ωB97X-D3(BJ) predicts that the gas-phase oxidative addition NbHCp2 + N2H4 → NbH(NH2)2Cp2 has a Hirshfeld partial charge on the Nb atom of the first reactant of 0.39 e, a reactive nitrogen–nitrogen bond length in the second reactant of 1.42 angstrom, a N-N Mayer bond order (reacting bond, second reactant) of 1.08 and a q(N) (Hirshfeld, reacting atom of reactant 2) of -0.23 e.